Computed values

Calculations on La_Hf in the Mo(110)/m-HfO₂(010)/Mo(110) stack (distance to the outermost electrode plane 8.0 Å, interface 1, in HfO₂ (monoclinic), coordination 7 O, sheet density 9.4×10¹³ cm⁻²) with LAK (remark: one site in one model; not checked against measurements) yield a formation energy E_form at the metal electrode's Fermi level (chemical potentials from dhcp La and hcp Hf) of 1.32 eV.